compound  system  theory  remark  minimum center–ligand bond length r(Rh–C) [angstrom]  maximum centre-to-ligand Rh–C distance [angstrom]  d(Rh–P) [angstrom]  Cp(centroid)–Rh–P angle [°]
gaseous RhCp(PH3)  name: (cyclopentadienyl)(phosphine)rhodium  ωB97X-D3(BJ)  a ground state's spin is unsure  2.252  2.317  2.251  138